BaTa7O9 (P4/mmm) | PBEsol | mean atomic volume: 12.6 Å³/atom
NaHS (sodium hydrogen sulfide) (Pmc21) | PBEsol | mean atomic volume: 21.6 Å³/atom
Ca3Sc2ZrO9 (P-3m1) | r2SCAN | mean atomic volume: 13.8 Å³/atom
Sr2ZrSnO6 (Fm-3m) | r2SCAN+rVV10 | mean atomic volume: 13.7 Å³/atom
Sr4As2ClBr (P-1), at 1.5 GPa | PBEsol | mean atomic volume: 29.4 Å³/atom
Ti4CoCu3 (I4mm), -1.6% biaxial strain in the (001) plane | EAM (force field) | mean atomic volume: 14.6 Å³/atom
BeCd3S4 (I-42m), -1% uniaxial strain along [110] | HSE06 | mean atomic volume: 22.0 Å³/atom
FeCoAs (P-62m) | TM | mean atomic volume: 11.9 Å³/atom
VSn2PtSe8 (P3m1), -0.8% uniaxial strain along [0001] | rVV10 | mean atomic volume: 24.2 Å³/atom
AsOF (Cc) | HSE06+D3 | mean atomic volume: 17.4 Å³/atom
ordered Mg0.5Zn0.5Te (Pmn21) | HSE06 | mean atomic volume: 31.3 Å³/atom
hexagonal Mn5Ge3, -2.4% biaxial strain in the (0001) plane | CHGNet 0.3.0 (machine-learned potential) | mean atomic volume: 13.3 Å³/atom